Simulation summary

monoclinic Co$_{7}$Al$_{3}$ [C2/m] / r2SCAN / root-mean-square Fermi velocity 5.06 10⁵ m/s / plasma frequency along a 5.22 eV / plasma frequency along b 5.92 eV / plasma frequency along c 5.12 eV
monoclinic La$_{2}$Ni$_{15}$In$_{11}$ [Cm] / r2SCAN / root-mean-square Fermi velocity 2.20 10⁵ m/s / plasma frequency along a 2.25 eV / plasma frequency along b 2.41 eV / plasma frequency along c 2.05 eV
cubic Co$_{2}$FeAl [Fm$\bar{3}$m] / r2SCAN / root-mean-square Fermi velocity 8.12 10⁵ m/s / plasma frequency along a 5.74 eV / plasma frequency along b 5.74 eV / plasma frequency along c 5.74 eV
cubic Laves phase LaNi$_{2}$ / r2SCAN / root-mean-square Fermi velocity 4.22 10⁵ m/s / plasma frequency along a 3.67 eV / plasma frequency along b 3.67 eV / plasma frequency along c 3.67 eV
cubic Rh$_{7}$Sb [Fm$\bar{3}$m] / r2SCAN / root-mean-square Fermi velocity 4.01 10⁵ m/s / plasma frequency along a 5.61 eV / plasma frequency along b 5.61 eV / plasma frequency along c 5.61 eV